First-principles data

Q: What does MS2 give for PdPtCoFe$_9$ (space group No. 6) (remark: doubtful: it includes the strain energy of another functional's geometry)?
A: The ΔH$_f$ is -0.06 eV per atom.

Task: estimate the DFT-PBE result for TiZrPb$_2$O$_6$ (space group No. 160) (remark: doubtful: it includes the strain energy of another functional's geometry).
Answer: ΔH$_f$ -2.37 eV per atom